Calculations on CeY2As3 (P-3m1) with r²SCAN (remark: the magnetic order is undecided) yield a net spin moment of 0.15 Bohr magnetons per atom. Calculations on Mg2Pt2Zn (I4/mmm) with r²SCAN yield a net spin moment of 0.00 Bohr magnetons per atom. With r2SCAN+rVV10, we obtain for LiVN2 (I-42d) a net spin moment of 0.00 Bohr magnetons per atom. Calculations on Fe3RhB2 (Fmm2) with r²SCAN yield a net spin moment of 1.33 Bohr magnetons per atom. With GGA-PBE, we obtain for HoVRu5Ge2 (P4/mmm) (remark: 4f moments left out) a net spin moment of 0.00 Bohr magnetons per atom. Calculations on LuFe2Ga2 (I4/mmm) with r²SCAN (remark: the magnetic order is undecided) yield a net spin moment of 0.88 Bohr magnetons per atom. Calculations on TaNb2Bi3 (Cmme) with GGA-PBE yield a net spin moment of 0.00 Bohr magnetons per atom. With r²SCAN, we obtain for Heusler Ru2TiGa (Fm-3m) a net spin moment of 0.00 Bohr magnetons per atom. With r²SCAN, we obtain for TiO2 (Fd-3m) a net spin moment of 0.00 Bohr magnetons per atom. Calculations on NaLa2(CO3)3F (P-6m2) with r²SCAN yield a net spin moment of 0.00 Bohr magnetons per atom. Calculations on Ac2NiCoO6 (C2/m) with r2SCAN+U yield a net spin moment of 0.30 Bohr magnetons per atom. With r2SCAN+rVV10, we obtain for W4Si8N16Se3 (P1) a net spin moment of 0.00 Bohr magnetons per atom. With r²SCAN, we obtain for TbBiF6 (Fm-3m) (remark: 4f moments left out) a net spin moment of 0.00 Bohr magnetons per atom. Calculations on BaBiO2Cl (Cmcm) with r²SCAN yield a net spin moment of 0.00 Bohr magnetons per atom. With r²SCAN, we obtain for Li2InAlS4 (I-4) a net spin moment of 0.00 Bohr magnetons per atom. Calculations on Mg2Si (Pnma) with LAK yield a net spin moment of 0.00 Bohr magnetons per atom.